Crystal; Symmetry; Case; Method; Result
Rb₂LiFeF₆; Fm3̄m, No. 225; -; r2SCAN+U; "density 4.19 g/cm³; energy above competing phases -7 meV/atom"
Ni₃In; P6₃/mmc, No. 194; -; DFT (r2SCAN); "density 9.52 g/cm³; energy above competing phases 51 meV/atom; states at Fermi level 0.65 per eV per atom"
Mg2HgZnS4; I-42m; -; DFT (r2SCAN); "density 4.07 g/cm³; energy above competing phases 29 meV/atom; cohesive energy 3.26 eV/atom"
BaSrNBr; R3m, No. 160; -; DFT (r2SCAN); "density 4.94 g/cm³; energy above competing phases 4 meV/atom; cohesive energy 3.97 eV/atom"
TiFeGe; Ima2, No. 46; non-spin-polarized; DFT (r2SCAN); "density 7.29 g/cm³; cohesive energy 4.80 eV/atom; states at Fermi level 0.386 per eV per atom"
Ga₂Se₂S; Imm2, No. 44; -; r2SCAN+rVV10; "density 4.62 g/cm³; energy above competing phases 7 meV/atom; cohesive energy 3.64 eV/atom"
MgZr3Fe8; R3m; -; DFT (r2SCAN); "density 7.08 g/cm³; energy above competing phases 27 meV/atom; cohesive energy 4.80 eV/atom; states at Fermi level 0.49 per eV per atom"
Zr₂VC₃; Immm, No. 71; -; DFT (r2SCAN); "density 6.37 g/cm³; energy above competing phases 173 meV/atom; cohesive energy 7.18 eV/atom; states at Fermi level 0.36 per eV per atom"
PbTaSe₂; P6̄m2, No. 187; -; DFT (r2SCAN); "density 9.23 g/cm³; energy above competing phases -19 meV/atom; states at Fermi level 0.44 per eV per atom"
KGa₃; I4̄m2, No. 119; -; DFT (r2SCAN); "density 4.34 g/cm³; energy above competing phases -10 meV/atom; cohesive energy 2.57 eV/atom"
W₄MoO₁₂; I4/mmm, No. 139; -; DFT (r2SCAN); "density 8.17 g/cm³; energy above competing phases 156 meV/atom; cohesive energy 6.27 eV/atom; states at Fermi level 0.29 per eV per atom"
NbAu; Pmmn; -; DFT (r2SCAN); "density 13.59 g/cm³; energy above competing phases 51 meV/atom; cohesive energy 5.06 eV/atom; states at Fermi level 0.49 per eV per atom"
Sc₅AsSe₄; Immm, No. 71; -; DFT (r2SCAN); "density 5.01 g/cm³; energy above competing phases 20 meV/atom; cohesive energy 5.10 eV/atom; states at Fermi level 0.54 per eV per atom"
AlCr₂S₄; Fd3̄m, No. 227; -; DFT (r2SCAN); "density 3.40 g/cm³; energy above competing phases 28 meV/atom; cohesive energy 4.27 eV/atom; states at Fermi level 0.42 per eV per atom"
Hf₆Fe₁₆Si₇; Fm3̄m, No. 225; -; DFT (r2SCAN); "density 9.30 g/cm³; energy above competing phases 63 meV/atom; cohesive energy 5.42 eV/atom; states at Fermi level 0.69 per eV per atom"
Rb2CuVS4; Fddd; -; DFT (r2SCAN); "density 3.19 g/cm³; energy above competing phases -24 meV/atom; cohesive energy 3.95 eV/atom"